We ran r2SCAN on the complex formed by Ca substituting for Zr and N substituting for O in monoclinic zirconium(IV) oxide (q = +3, 3-fold coordinated O site, host O–Zr bond lengths 2.05–2.16 Å) (remark: such values missed their lab check, which had only other elements) and found that its Zr 3d EB(defective) − EB(pristine) in the initial-state picture for an atom 2.5 Å from the defect centre is 0.59 eV, its Zr 3d EB(defective) − EB(pristine) in the initial-state picture for an atom 3.0 Å from the defect centre is 0.47 eV and its Zr 3d EB(defective) − EB(pristine) in the initial-state picture for an atom 3.5 Å from the defect centre is 0.81 eV.
When a vacancy of Si next to interstitial H in ZrSiO4 (I41/amd) (charge -3) is calculated with r2SCAN (remark: such values missed their lab check, which had only other elements), the Zr 3d EB(defective) − EB(pristine) in the initial-state picture for an atom 2.7 Å from the defect centre is -1.31 eV, the Zr 3d EB(defective) − EB(pristine) in the initial-state picture for an atom 2.9 Å from the defect centre is -1.53 eV, the Zr 3d EB(defective) − EB(pristine) in the initial-state picture for an atom 3.2 Å from the defect centre is -0.90 eV, the initial-state Zr 3d BE shift vs. the perfect crystal (avg. of 2 atoms, 3.6 Å from defect center) is -1.54 eV and the Zr 3d EB(defective) − EB(pristine) in the initial-state picture for an atom 3.8 Å from the defect centre is -1.48 eV.
When the complex formed by F substituting for O and Y substituting for Hf in hafnium zirconate (Pc) (ferroelectric orthorhombic phase with alternating (001) planes of Hf and Zr, q = -2, at the O site neighboring 2 Zr at 2.04–2.16 Å and 1 Hf at 2.13 Å) is calculated with r2SCAN (remark: such values missed their lab check, which had only other elements), the Zr 3d EB(defective) − EB(pristine) in the initial-state picture for an atom 2.7 Å from the defect centre is -0.15 eV, the Zr 3d EB(defective) − EB(pristine) in the initial-state picture for an atom 2.9 Å from the defect centre is -1.00 eV, the Zr 3d EB(defective) − EB(pristine) in the initial-state picture for an atom 4.3 Å from the defect centre is -0.49 eV, the Hf 4f EB(defective) − EB(pristine) in the initial-state picture for an atom 5.3 Å from the defect centre is -0.66 eV and the Zr 3d EB(defective) − EB(pristine) in the initial-state picture for an atom 5.7 Å from the defect centre is -0.60 eV.